{"formula": "clean (111) facet of bixbyite-structured In₂O₃", "case": "surface O atom (bonded to 3 In, and to C of the adsorbate; 0.1 Å above the adsorbate-free surface's top heavy atom) beside intact adsorbed acetic acid, surface coverage 0.56 nm⁻²", "xc": "r²SCAN+rVV10", "remark": "at best metastable, as a reacted form is lower", "shortest bond length O-In [Å]": 2.19, "longest bond length O-In [Å]": 2.41, "bond length O-C (to the adsorbate) [Å]": 1.49}